At the PBEsol on r2SCAN geometries level, a recoiling Si atom in Si2N2O (sinoite structure, axes c < b < a, bonded to 3 N and 1 O, 200-atom cell at 0 K, kicked along [-0.25 0.69 1], 46° from pointing at a bonded neighbour, on a line that passes 0.5 Å from the O atom 3.3 Å ahead, one trajectory after a recoil of 46.9 eV) (remark: not checked against measurements) shows a trajectory maximum of E_pot − E_pot(perfect crystal) of 32.81 eV.
At the HSE06 on r2SCAN geometries level, a recoil event initiated on the silicon sublattice of silicon dioxide (SiO₂) (α-quartz structure, PKA coordinated by 4 O, 180-atom supercell, T = 0 K, recoil direction ~3° from [10-10] and 50° from the direction to a bonded neighbor, impact parameter 1.0 Å to the O atom 4.0 Å ahead, single trajectory at a PKA energy of 35.7 eV) (remark: not checked against measurements) shows a trajectory maximum of E_pot − E_pot(perfect crystal) of 28.15 eV.